Calculated properties

r2SCAN+rVV10 run on BeSiSb2 in I-42d, tetragonal finished: volume = 24.3 Å³/atom
r2SCAN+rVV10 run on Hg2MgTe3 in Cc, monoclinic finished: volume = 34.2 Å³/atom